First-principles data

## wet-etch step in which aqueous F⁻ breaks the Ta-O bond of the Ta2O5 cluster model TaO(OH)2-OTaO(OH)2, 2 additional explicit waters, etchant concentration 1 mol/L, via initial coordination of the entering group to the metal
r²SCAN-D4/SMD//B3LYP-D4 results
remark: this method missed its lab check; includes the metal's uptake of water; the metal may hold too few waters; forms with a further bridge, which can be much lower, were left out
Gibbs free energy of association of the separated reactants into the reactant complex at 25 °C: -62.0 kJ mol⁻¹
G(TS1) − G(separated reactants) for Ta–F formation at 25 °C: -46.7 kJ mol⁻¹
free energy at 25 °C of the intermediate with the bond unbroken and a new non-aqua ligand on the metal centre, relative to the isolated reactants: -96.4 kJ mol⁻¹
free energy of the product complex with respect to the isolated reactants at 25 °C: -57.3 kJ mol⁻¹

## Si-H bond cleavage of cluster SiH2(CH3)-H (H-rich SiC or SiCO model) by OH⁻(aq), 1 M etchant, 3 more waters treated explicitly, associative channel
r²SCAN-D4/SMD//B3LYP-D4 results
remark: this method missed its lab check
Gibbs free energy of association of the separated reactants into the reactant complex at 25 °C: 26.1 kJ mol⁻¹
G(TS1) − G(separated reactants) for Si–O formation at 25 °C: 54.1 kJ mol⁻¹
free energy of intermediate 1 (adduct) at 25 °C with respect to the separated reactants: 49.3 kJ mol⁻¹
ΔG‡(TS2) with respect to the separated reactants for Si–H bond scission at 25 °C: 61.6 kJ mol⁻¹
relative free energy of the bond-cleaved second intermediate bearing a new group on its center (25 °C, sum of isolated reactants set to zero): 31.8 kJ mol⁻¹
free energy of the H-transfer transition state TS3 relative to the isolated reactants at 25 °C: 26.5 kJ mol⁻¹

## aqueous Y-O scission with H2O2 as the etching species (no O-O cleavage, Y(OH)F(H2O)-OY(OH)2(H2O) cluster for Y2O3), 3 additional explicit waters, etchant concentration 1 mol/L, via initial coordination of the entering group to the metal
r²SCAN-D4/SMD//B3LYP-D4 results
remark: this method missed its lab check; includes the metal's uptake of water; the metal may hold too few waters; forms with a further bridge, which can be much lower, were left out
Gibbs free energy of association of the separated reactants into the reactant complex at 25 °C: -91.2 kJ mol⁻¹
relative Gibbs energy of TS1 (Y-O bond forming and H transfer, 25 °C, separated reactants taken as zero): -74.9 kJ mol⁻¹
free energy at 25 °C of the intermediate with the bond unbroken and a new non-aqua ligand on the metal centre, relative to the isolated reactants: -110.2 kJ mol⁻¹
ΔG‡(TS2) with respect to the separated reactants for Y–O bond scission at 25 °C: -76.7 kJ mol⁻¹
free energy of the product complex with respect to the isolated reactants at 25 °C: -91.5 kJ mol⁻¹

## aqueous-phase hydrolysis of the Si-N linkage by H3O⁺ in the Si(OH)3-N(CH3)SiH3 cluster representing SiCN, 1 M etchant, 3 more waters treated explicitly, associative channel
ωB97M-V/SMD//B3LYP-D4 results
remark: this method missed its lab check
Gibbs free energy of association of the separated reactants into the reactant complex at 25 °C: 15.9 kJ mol⁻¹
G(TS1) − G(separated reactants) for Si–O formation at 25 °C: 27.6 kJ mol⁻¹
free energy ΔG of the reaction intermediate referenced to infinitely separated reactants (adduct, 25 °C): 15.5 kJ mol⁻¹
G_rel of transition state 2 (H transfer and Si–N bond rupture, 25 °C, zero at the isolated reactants): 32.2 kJ mol⁻¹
free energy of the product complex with respect to the isolated reactants at 25 °C: -49.4 kJ mol⁻¹

## the aqueous cleavage of the Si-O bond of Si(OH)F2-OSi(OH)3 (a cluster model of SiO2) by HF with HCl, 3 further explicit waters, etchant at 1 mol/L, its parts already together, associative path
r²SCAN-D4/SMD//B3LYP-D4 results
remark: this method missed its lab check
Gibbs free energy of association of the separated reactants into the reactant complex at 25 °C: 9.6 kJ mol⁻¹
G(TS1) − G(separated reactants) for Si–F formation at 25 °C: 32.6 kJ mol⁻¹
free energy of intermediate 1 (adduct) at 25 °C with respect to the separated reactants: 13.0 kJ mol⁻¹
relative Gibbs energy of TS2 (hydrogen transfer, 25 °C, separated reactants as zero): 18.5 kJ mol⁻¹
ΔG(separated reactants → adduct Int2) at 25 °C: 19.7 kJ mol⁻¹
Gibbs free energy of TS3 (Si-O bond cleavage) relative to the separated reactants at 25 °C: 28.1 kJ mol⁻¹

## aqueous wet-etch step in which two HF together break the Si-O bond of the SiO2 model Si(OH)F2-OSi(OH)3, associative mechanism, 3 additional explicit waters, preformed etchant complex at 1 mol/L
ωB97M-V/SMD//B3LYP-D4 results
remark: this method missed its lab check
Gibbs free energy of association of the separated reactants into the reactant complex at 25 °C: 14.0 kJ mol⁻¹
G(TS1) − G(separated reactants) for Si–F formation at 25 °C: 33.4 kJ mol⁻¹
free energy of intermediate 1 (adduct) at 25 °C with respect to the separated reactants: 7.8 kJ mol⁻¹
ΔG(TS2, 3 H transfers) vs. separated reactants at 25 °C: 16.9 kJ mol⁻¹
ΔG(separated reactants → adduct Int2) at 25 °C: 9.0 kJ mol⁻¹
third transition-state free energy at 25 °C for silicon–fluorine bond formation with hydrogen transfer, referenced to infinitely separated reactants: 23.5 kJ mol⁻¹

## the aqueous cleavage of the Si-N bond of Si(NH2)2(OH)-NH2 (a cluster model of silicon nitride) by OH⁻ with N(CH3)4⁺, 3 further explicit waters, etchant at 1 mol/L, its parts already together, associative path
LC-ωPBE-D3(BJ)/SMD//B3LYP-D4 results
remark: this method missed its lab check
Gibbs free energy of association of the separated reactants into the reactant complex at 25 °C: 3.4 kJ mol⁻¹
relative Gibbs energy of TS1 (Si-O bond forming and H transfer, 25 °C, separated reactants taken as zero): 69.3 kJ mol⁻¹
free energy of intermediate 1 (adduct) at 25 °C with respect to the separated reactants: 29.5 kJ mol⁻¹
relative Gibbs energy of TS2 (hydrogen transfer, 25 °C, separated reactants as zero): 36.4 kJ mol⁻¹
ΔG(separated reactants → adduct Int2) at 25 °C: 6.9 kJ mol⁻¹
G(TS3, Si-N breaking + H transfer) − G(separated reactants) at 25 °C: 8.3 kJ mol⁻¹

## combined attack of HF and H3O⁺ on a Ge(SiH3)3-SiH3 cluster representing SiGe with Ge–Si bond rupture in aqueous medium, 1 M pre-complexed etchant, +3 explicit H2O, direct reaction, no adduct formed
r²SCAN-D4/SMD//B3LYP-D4 results
remark: this method missed its lab check
Gibbs free energy of association of the separated reactants into the reactant complex at 25 °C: 34.2 kJ mol⁻¹
G(TS) − G(separated reactants) for Ge–F bond making, Ge–Si bond breaking and 3 H transfers at 25 °C: 194.0 kJ mol⁻¹
free energy of the product complex with respect to the isolated reactants at 25 °C: 45.7 kJ mol⁻¹

## the aqueous cleavage of the Si-O bond of Si(OH)3-OSi(OH)3 (a cluster model of SiO2) by H3PO4, 4 further explicit waters, etchant at 1 mol/L, associative path
ωB97M-V/SMD//B3LYP-D4 results
remark: this method missed its lab check
Gibbs free energy of association of the separated reactants into the reactant complex at 25 °C: 14.8 kJ mol⁻¹
relative Gibbs energy of TS1 (Si-O bond forming and H transfer, 25 °C, separated reactants taken as zero): 59.2 kJ mol⁻¹
free energy ΔG of the reaction intermediate referenced to infinitely separated reactants (adduct, 25 °C): 28.8 kJ mol⁻¹
free energy of the second transition state (Si–O bond breaking and 4 hydrogen transfers) with respect to the isolated reactants at 25 °C: 75.0 kJ mol⁻¹
free energy of the product complex with respect to the isolated reactants at 25 °C: 15.5 kJ mol⁻¹

## aqueous cleavage of the Ge-Ge bond of Ge(OH)2-Ge on an edge of a ten-atom cage cut from germanium and capped with H, as on a (100) face (a cluster model of germanium) by F⁻, 1 M etchant, 3 more waters treated explicitly, associative channel
r²SCAN-D4/SMD//B3LYP-D4 results
remark: this method missed its lab check
Gibbs free energy of association of the separated reactants into the reactant complex at 25 °C: 15.3 kJ mol⁻¹
G(TS1) − G(separated reactants) for Ge–F formation at 25 °C: 61.9 kJ mol⁻¹
free energy of intermediate 1 (adduct) at 25 °C with respect to the separated reactants: 36.5 kJ mol⁻¹
relative Gibbs energy of TS2 (Ge-Ge cleavage, 25 °C, separated reactants = 0): 91.7 kJ mol⁻¹
relative free energy of the bond-cleaved second intermediate bearing a new group on its center (25 °C, sum of isolated reactants set to zero): 83.1 kJ mol⁻¹
free energy of the H-transfer transition state TS3 relative to the isolated reactants at 25 °C: 99.2 kJ mol⁻¹

## HF-induced cleavage of the Si-C bond of SiF3-CH2OH in water (cluster model of an as-deposited or plasma-treated low-k film), 1 M etchant, 3 more waters treated explicitly, associative channel
r²SCAN-D4/SMD//B3LYP-D4 results
remark: this method missed its lab check
Gibbs free energy of association of the separated reactants into the reactant complex at 25 °C: 18.7 kJ mol⁻¹
Gibbs energy change at 25 °C on going from the separated reactants to transition state 1 (Si-F formation accompanied by 2 H transfers): 21.4 kJ mol⁻¹
free energy ΔG of the reaction intermediate referenced to infinitely separated reactants (adduct, 25 °C): -12.7 kJ mol⁻¹
Gibbs energy of the second transition state relative to the separated reactants (Si-O forms, Si-C breaks and 3 H transfers, 25 °C): 100.2 kJ/mol
free energy of the product complex with respect to the isolated reactants at 25 °C: -121.8 kJ mol⁻¹

## Zr–O bond rupture upon OH⁻ attack on the Zr-silicate model compound ZrF3-OSi(OH)3 in aqueous media, 3 extra explicit H2O, [etchant] = 1 M, hydrolysis pathway
PBE0-D3(BJ)/SMD//B3LYP-D4 results
remark: this method missed its lab check; includes the metal's uptake of water; the metal may hold too few waters; forms with a further bridge, which can be much lower, were left out
Gibbs free energy of association of the separated reactants into the reactant complex at 25 °C: -113.0 kJ mol⁻¹
activation free energy ΔG‡ for breaking the Zr-O bond at 25 °C (referenced to infinitely separated reactants): -73.0 kJ mol⁻¹
free energy of the product complex with respect to the isolated reactants at 25 °C: -91.8 kJ mol⁻¹

## silicon nitride wet-etch step in which aqueous H3O⁺ breaks the Si-N bond of the model cluster SiF3-NHSiH3 by acid hydrolysis, 1 M etchant, 2 more waters treated explicitly, associative channel
r²SCAN-D4/SMD//B3LYP-D4 results
remark: this method missed its lab check
Gibbs free energy of association of the separated reactants into the reactant complex at 25 °C: 32.6 kJ mol⁻¹
G(TS1) − G(separated reactants) for Si–O formation at 25 °C: 52.3 kJ mol⁻¹
free energy of intermediate 1 (adduct) at 25 °C with respect to the separated reactants: 46.7 kJ mol⁻¹
relative Gibbs energy of TS2 (hydrogen transfer, 25 °C, separated reactants as zero): 41.1 kJ mol⁻¹
ΔG(separated reactants → adduct Int2) at 25 °C: 0.8 kJ mol⁻¹
Gibbs free energy of TS3 (Si-O bond formation) relative to the separated reactants at 25 °C: 21.9 kJ mol⁻¹

## aqueous cleavage of the Ge-Ge bond of GeH3-GeH3 (a cluster model of germanium) by HF2⁻ with NH4⁺, 1 M pre-complexed etchant, +3 explicit H2O, direct reaction, no adduct formed
PBE0-D3(BJ)/SMD//B3LYP-D4 results
remark: this method missed its lab check
Gibbs free energy of association of the separated reactants into the reactant complex at 25 °C: 30.1 kJ mol⁻¹
G_rel(TS) referenced to separated reactants, Ge-F bond making, Ge-Ge bond breaking plus H transfer, 25 °C: 152.9 kJ mol⁻¹
free energy of the product complex with respect to the isolated reactants at 25 °C: 44.6 kJ mol⁻¹

## cleavage of the Y–O bond by H3PO4 in water for the Y(OH)F(H2O)-OY(OH)2(H2O) cluster model of Y2O3, 3 additional explicit waters, etchant concentration 1 mol/L, via initial coordination of the entering group to the metal
ωB97M-V/C-PCM//B3LYP-D4 results
remark: this method missed its lab check; includes the metal's uptake of water; the metal may hold too few waters; forms with a further bridge, which can be much lower, were left out
Gibbs free energy of association of the separated reactants into the reactant complex at 25 °C: -161.2 kJ mol⁻¹
G(TS1) − G(separated reactants) for Y–O formation at 25 °C: -165.6 kJ mol⁻¹
ΔG of the first intermediate (bond unbroken, new non-aqua ligand on the metal) vs. separated reactants at 25 °C: -223.7 kJ mol⁻¹
Gibbs free energy of TS2 (Y–O bond formation) relative to the separated reactants at 25 °C: -230.1 kJ mol⁻¹
ΔG(IM2) relative to isolated reactants (bond unbroken, new metal-bound group other than H₂O, T = 25 °C): -231.3 kJ mol⁻¹

## neutral hydrolysis in water of the Ti–O bond in the Ti silicate cluster model Ti(OSiH3)2(OH)–OSiH3, hydrolysis in pure water, 3 additional explicit water molecules
r²SCAN-D4/SMD//B3LYP-D4 results
remark: this method missed its lab check; includes the metal's uptake of water; the metal may hold too few waters; forms with a further bridge, which can be much lower, were left out
Gibbs free energy of association of the separated reactants into the reactant complex at 25 °C: 14.4 kJ mol⁻¹
activation free energy ΔG‡ for breaking the Ti-O bond at 25 °C (referenced to infinitely separated reactants): 45.5 kJ mol⁻¹
free energy of the product complex with respect to the isolated reactants at 25 °C: 24.3 kJ mol⁻¹

## the aqueous cleavage of the Ge-Si bond of Ge(OH)-Si at a corner of a ten-atom cage cut from silicon and capped with H, as on a (111) face, with Si elsewhere (a cluster model of SiGe) by OH⁻, 3 further explicit waters, etchant at 1 mol/L, associative path
LC-ωPBE-D3(BJ)/SMD//B3LYP-D4 results
remark: this method missed its lab check
Gibbs free energy of association of the separated reactants into the reactant complex at 25 °C: 7.9 kJ mol⁻¹
G(TS1) − G(separated reactants) for Ge–O formation at 25 °C: 71.5 kJ mol⁻¹
free energy of intermediate 1 (adduct) at 25 °C with respect to the separated reactants: 69.2 kJ mol⁻¹
relative free energy of the bond-cleaved second intermediate bearing a new group on its center (25 °C, sum of isolated reactants set to zero): 83.9 kJ mol⁻¹
free energy of the H-transfer transition state TS3 relative to the isolated reactants at 25 °C: 112.4 kJ mol⁻¹
free energy of the product complex with respect to the isolated reactants at 25 °C: 17.0 kJ mol⁻¹

## Si-N bond-breaking reaction in wet etching of silicon nitride by aqueous H3PO4 plus H3O⁺ (cluster model Si(NH2)F2-NHSiH3), associative mechanism, 3 additional explicit waters, preformed etchant complex at 1 mol/L
LC-ωPBE-D3(BJ)/SMD//B3LYP-D4 results
remark: this method missed its lab check
Gibbs free energy of association of the separated reactants into the reactant complex at 25 °C: 18.4 kJ mol⁻¹
free energy of intermediate 1 (adduct) at 25 °C with respect to the separated reactants: -36.7 kJ mol⁻¹
relative Gibbs energy of TS2 (hydrogen transfer, 25 °C, separated reactants as zero): -11.0 kJ mol⁻¹
ΔG(separated reactants → adduct Int2) at 25 °C: -45.5 kJ mol⁻¹
Gibbs free energy of TS3 (Si-O bond formation) relative to the separated reactants at 25 °C: -23.5 kJ mol⁻¹
ΔG(INT3, adduct) vs. separated reactants at 25 °C: -84.1 kJ mol⁻¹

## combined attack of H3PO4 and H3O⁺ on a Si(CH3)(NH2)2-NHSiH3 cluster representing SiCN with Si–N bond rupture in aqueous medium, associative mechanism, 3 additional explicit waters, preformed etchant complex at 1 mol/L
PBE0-D3(BJ)/SMD//B3LYP-D4 results
remark: this method missed its lab check
Gibbs free energy of association of the separated reactants into the reactant complex at 25 °C: -50.0 kJ mol⁻¹
G(TS1) − G(separated reactants) for Si–O formation at 25 °C: -26.5 kJ mol⁻¹
free energy of intermediate 1 (adduct) at 25 °C with respect to the separated reactants: -94.7 kJ mol⁻¹
relative Gibbs energy of TS2 (hydrogen transfer, 25 °C, separated reactants as zero): -60.4 kJ mol⁻¹
ΔG(separated reactants → adduct Int2) at 25 °C: -70.6 kJ mol⁻¹
Gibbs free energy of TS3 (Si-N bond cleavage) relative to the separated reactants at 25 °C: -51.5 kJ mol⁻¹

## the aqueous cleavage of the Si-O bond of Si(CH2Cl)(CH3)2-OSiH3 (a cluster model of a silylated oxide or low-k film) by HF2⁻, 3 further explicit waters, etchant at 1 mol/L, associative path
PBE0-D3(BJ)/SMD//B3LYP-D4 results
remark: this method missed its lab check
Gibbs free energy of association of the separated reactants into the reactant complex at 25 °C: 29.6 kJ mol⁻¹
Gibbs energy change at 25 °C on going from the separated reactants to transition state 1 (Si-F formation accompanied by 2 H transfers): 82.9 kJ mol⁻¹
free energy ΔG of the reaction intermediate referenced to infinitely separated reactants (adduct, 25 °C): 79.4 kJ mol⁻¹
free energy of the product complex with respect to the isolated reactants at 25 °C: 35.9 kJ mol⁻¹

## H3O⁺-promoted hydrolysis of the Ge–O bond of the SiGe oxide model cluster Ge(OH)3-OSiH3 in water, 1 extra explicit H2O, 1 M etchant, associative mechanism
r²SCAN-D4/SMD//B3LYP-D4 results
remark: this method missed its lab check; with so few waters the separated reactants lie too high, so the etchant seems too reactive
Gibbs free energy of association of the separated reactants into the reactant complex at 25 °C: 21.6 kJ mol⁻¹
free energy of intermediate 1 (adduct) at 25 °C with respect to the separated reactants: 57.6 kJ mol⁻¹
ΔG(separated reactants → adduct Int2) at 25 °C: 44.1 kJ mol⁻¹
G(TS3, Ge-O breaking + H transfer) − G(separated reactants) at 25 °C: 50.8 kJ mol⁻¹
free energy of the product complex with respect to the isolated reactants at 25 °C: 38.5 kJ mol⁻¹

## cleavage of the Zn–Se bond by HF in water for the Zn(OH)(H2O)2-SeH cluster model of ZnSe, 3 additional explicit waters, etchant concentration 1 mol/L, via initial coordination of the entering group to the metal
r²SCAN-D4/SMD//B3LYP-D4 results
remark: this method missed its lab check; includes the metal's uptake of water; the metal may hold too few waters
Gibbs free energy of association of the separated reactants into the reactant complex at 25 °C: -42.1 kJ mol⁻¹
G(TS1) − G(separated reactants) for Zn–F formation at 25 °C: -18.8 kJ mol⁻¹
free energy at 25 °C of the intermediate with the bond unbroken and a new non-aqua ligand on the metal centre, relative to the isolated reactants: -45.8 kJ mol⁻¹
ΔG‡(TS2) with respect to the separated reactants for Zn–Se bond scission at 25 °C: 14.1 kJ mol⁻¹
free energy of the product complex with respect to the isolated reactants at 25 °C: -6.4 kJ mol⁻¹

## aqueous-phase hydrolysis of the In-N linkage by H3O⁺ in the In(OH)F(H2O)-NHIn(OH)2(H2O) cluster representing InN, 3 extra explicit H2O, [etchant] = 1 M, hydrolysis pathway
ωB97M-V/C-PCM//B3LYP-D4 results
remark: this method missed its lab check; includes the metal's uptake of water; the metal may hold too few waters; forms with a further bridge, which can be much lower, were left out
Gibbs free energy of association of the separated reactants into the reactant complex at 25 °C: -99.8 kJ mol⁻¹
Gibbs energy of the transition state relative to the separated reactants (In-N breaking and H transfer, 25 °C): -12.1 kJ mol⁻¹
free energy of the product complex with respect to the isolated reactants at 25 °C: -113.7 kJ mol⁻¹

## wet-chemical Si-H bond oxidation by aqueous H2SO5 in a Si(SiH3)(OH)2-H cluster representing silicon, 1 mol dm⁻³ preassociated etchant, 3 further water molecules treated explicitly, oxidation in more than one elementary step
ωB97M-V/SMD//B3LYP-D4 results
remark: this method missed its lab check
Gibbs free energy of association of the separated reactants into the reactant complex at 25 °C: 18.3 kJ mol⁻¹
relative Gibbs energy of TS1 (Si-O bond forming and H transfer, 25 °C, separated reactants taken as zero): 60.5 kJ mol⁻¹
free energy ΔG of the reaction intermediate referenced to infinitely separated reactants (adduct, 25 °C): 40.1 kJ mol⁻¹
second-transition-state Gibbs free energy relative to the reactant asymptote, H-O forms, Si-H breaks, O-O breaks and 2 H transfers, 25 °C: 96.8 kJ mol⁻¹
free energy of the product complex with respect to the isolated reactants at 25 °C: -446.1 kJ mol⁻¹

## reaction Si(OH)3-OSn(OH)3 + H2O assisted by H3PO4 (aqueous Si–O cleavage, Sn silicate cluster model), 1 M etchant, 3 more waters treated explicitly, associative channel
PBE0-D3(BJ)/SMD//B3LYP-D4 results
remark: this method missed its lab check; includes the metal's uptake of water; the metal may hold too few waters; forms with a further bridge, which can be much lower, were left out
Gibbs free energy of association of the separated reactants into the reactant complex at 25 °C: -48.1 kJ mol⁻¹
free energy of intermediate 1 (adduct) at 25 °C with respect to the separated reactants: 12.4 kJ mol⁻¹

## breaking of the germanium–germanium bond in GeH(OH)2-GeH3 (a molecular model of germanium) by the HF2⁻ anion with the NH4⁺ cation in water, associative mechanism, 3 additional explicit waters, preformed etchant complex at 1 mol/L
ωB97M-V/C-PCM//B3LYP-D4 results
remark: this method missed its lab check
Gibbs free energy of association of the separated reactants into the reactant complex at 25 °C: 15.2 kJ mol⁻¹
G(TS1) − G(separated reactants) for Ge–F formation at 25 °C: 42.8 kJ mol⁻¹
free energy of intermediate 1 (adduct) at 25 °C with respect to the separated reactants: 37.2 kJ mol⁻¹
relative Gibbs energy of TS2 (Ge-Ge cleavage, 25 °C, separated reactants = 0): 127.2 kJ mol⁻¹
relative free energy of the bond-cleaved second intermediate bearing a new group on its center (25 °C, sum of isolated reactants set to zero): 129.9 kJ mol⁻¹
free energy of the H-transfer transition state TS3 relative to the isolated reactants at 25 °C: 122.8 kJ mol⁻¹

## cleavage of the Al–N bond by HF in water for the Al(OH)2(H2O)-NH2 cluster model of AlN, 3 additional explicit waters, etchant concentration 1 mol/L, via initial coordination of the entering group to the metal
ωB97M-V/C-PCM//B3LYP-D4 results
remark: this method missed its lab check; includes the metal's uptake of water; the metal may hold too few waters
Gibbs free energy of association of the separated reactants into the reactant complex at 25 °C: -3.2 kJ mol⁻¹
relative Gibbs energy of TS1 (Al-F bond forming and H transfer, 25 °C, separated reactants taken as zero): 16.9 kJ mol⁻¹
free energy at 25 °C of the intermediate with the bond unbroken and a new non-aqua ligand on the metal centre, relative to the isolated reactants: -42.9 kJ mol⁻¹
ΔG‡(TS2) with respect to the separated reactants for Al–N bond scission at 25 °C: -11.1 kJ mol⁻¹
free energy of the product complex with respect to the isolated reactants at 25 °C: -59.4 kJ mol⁻¹

## aqueous cleavage of the Si-O bond of SiF-O at a corner of the prism Si6O9, on the edge between its two triangles, whose other corners bear H (a cluster model of SiO2) by acid hydrolysis with H3O⁺, 1 M etchant, 3 more waters treated explicitly, associative channel
PBE0-D3(BJ)/SMD//B3LYP-D4 results
remark: this method missed its lab check; probably too high, as the hydronium must stay beside the bond
Gibbs free energy of association of the separated reactants into the reactant complex at 25 °C: 32.5 kJ mol⁻¹
G(TS1) − G(separated reactants) for Si–O formation at 25 °C: 73.8 kJ mol⁻¹
free energy of intermediate 1 (adduct) at 25 °C with respect to the separated reactants: 69.2 kJ mol⁻¹
Gibbs free energy of TS2 (Si–O bond formation) relative to the separated reactants at 25 °C: 97.4 kJ mol⁻¹
ΔG(separated reactants → adduct Int2) at 25 °C: 93.0 kJ mol⁻¹
ΔG(INT3, adduct) vs. separated reactants at 25 °C: 104.4 kJ mol⁻¹

## B–O bond breaking by HF2⁻(aq) in the B(OH)2-OSi(OH)3 cluster model of borosilicate glass, 1 M etchant, 2 more waters treated explicitly, associative channel
ωB97M-V/SMD//B3LYP-D4 results
remark: this method missed its lab check
Gibbs free energy of association of the separated reactants into the reactant complex at 25 °C: 2.9 kJ mol⁻¹
G(TS1) − G(separated reactants) for B–F formation at 25 °C: 44.7 kJ mol⁻¹
free energy ΔG of the reaction intermediate referenced to infinitely separated reactants (adduct, 25 °C): 3.4 kJ mol⁻¹
G_rel of transition state 2 (H transfer and B–O bond rupture, 25 °C, zero at the isolated reactants): 35.8 kJ mol⁻¹
free energy of the product complex with respect to the isolated reactants at 25 °C: -17.2 kJ mol⁻¹

## Ge–Ge oxidation by H2O2(aq) in the GeH2(GeH3)-GeH3 cluster model of Ge, 4 additional explicit water molecules, 1 M etchant, single-step oxidation
LC-ωPBE-D3(BJ)/SMD//B3LYP-D4 results
remark: this method missed its lab check
Gibbs free energy of association of the separated reactants into the reactant complex at 25 °C: 24.1 kJ mol⁻¹
activation Gibbs energy ΔG‡ with respect to separated reactants, 2 Ge–O bonds forming as Ge–Ge and O–O bonds break, 25 °C: 189.1 kJ mol⁻¹
free energy of the product complex with respect to the isolated reactants at 25 °C: -329.7 kJ mol⁻¹

## the aqueous cleavage of the Si-N bond of Si(OSi(OH)3)(OH)2-NHSiH3 (a cluster model of nitride with silica on it) by F⁻ with NH4⁺, 3 further explicit waters, etchant at 1 mol/L, its parts already together, associative path
LC-ωPBE-D3(BJ)/SMD//B3LYP-D4 results
remark: this method missed its lab check
Gibbs free energy of association of the separated reactants into the reactant complex at 25 °C: 3.3 kJ mol⁻¹
G(TS1) − G(separated reactants) for Si–F formation at 25 °C: 48.2 kJ mol⁻¹
free energy of intermediate 1 (adduct) at 25 °C with respect to the separated reactants: 16.5 kJ mol⁻¹
relative Gibbs energy of TS2 (hydrogen transfer, 25 °C, separated reactants as zero): 39.6 kJ mol⁻¹
ΔG(separated reactants → adduct Int2) at 25 °C: 15.2 kJ mol⁻¹
ΔG(INT3, adduct) vs. separated reactants at 25 °C: 32.2 kJ mol⁻¹

## aqueous-phase hydrolysis of the Ti-O linkage by H3O⁺ in the Ti(OH)F2-OTi(OH)3 cluster representing TiO2, 3 extra explicit H2O, [etchant] = 1 M, hydrolysis pathway
LC-ωPBE-D3(BJ)/SMD//B3LYP-D4 results
remark: this method missed its lab check; includes the metal's uptake of water; the metal may hold too few waters; forms with a further bridge, which can be much lower, were left out
Gibbs free energy of association of the separated reactants into the reactant complex at 25 °C: -22.5 kJ mol⁻¹
activation free energy ΔG‡ for breaking the Ti-O bond at 25 °C (referenced to infinitely separated reactants): 20.8 kJ mol⁻¹
free energy of the product complex with respect to the isolated reactants at 25 °C: 8.8 kJ mol⁻¹